Computed values

r²SCAN predicts that trigonal lithium hexafluorozirconate has a distance to the next valence band of 0.00 eV.
r²SCAN predicts that tetragonal OsK<sub>2</sub>O<sub>2</sub>Cl<sub>4</sub> (I4/mmm) has a distance to the next valence band of 1.31 eV.
r²SCAN gives tetragonal Ca<sub>4</sub>P<sub>2</sub>O (I4/mmm) a distance to the next valence band of 0.00 eV.
r2SCAN+rVV10 predicts that tetragonal La<sub>2</sub>SrTe<sub>4</sub> (I-42d) has a distance to the next valence band of 0.00 eV.
r2SCAN+rVV10 gives dashkovaite (magnesium formate dihydrate) a distance to the next valence band of 0.00 eV.
r2SCAN+rVV10 predicts that tetragonal Fr<sub>5</sub>HBr<sub>4</sub> (I4/mmm) has a distance to the next valence band of 1.86 eV.
r2SCAN+rVV10 predicts that cubic TiAu<sub>3</sub>KSe<sub>4</sub> (P-43m) has a distance to the next valence band of 0.00 eV.
r²SCAN gives trigonal Be<sub>2</sub>NaK<sub>3</sub>H<sub>8</sub> (P-3m1) a distance to the next valence band of 0.57 eV.
r2SCAN+rVV10 predicts that cubic PmNaFr<sub>2</sub>Cl<sub>6</sub> (Fm-3m) has a distance to the next valence band of 0.00 eV.
r²SCAN gives stannite GaZn<sub>2</sub>CuSe<sub>4</sub> a distance to the next valence band of 0.00 eV.
r²SCAN predicts that monoclinic MgHgS<sub>2</sub>O<sub>8</sub> (C2/m) has a distance to the next valence band of 0.22 eV.
r²SCAN predicts that K5SiO4(OH) (C2/m) has a distance to the next valence band of 0.00 eV.
r2SCAN+rVV10 gives triclinic C<sub>13</sub>H<sub>15</sub>NO<sub>5</sub> (P-1) a distance to the next valence band of 0.09 eV.
r2SCAN+rVV10 predicts that trigonal Rb<sub>2</sub>CsAt<sub>3</sub> (P-3m1) has a distance to the next valence band of 0.00 eV.
r2SCAN+rVV10 gives rhombohedral SnPb<sub>3</sub>Sr<sub>3</sub>S<sub>8</sub> (R-3m) a distance to the next valence band of 0.23 eV.
r²SCAN gives trigonal TlNaSO<sub>4</sub> (P31c) a distance to the next valence band of 0.12 eV.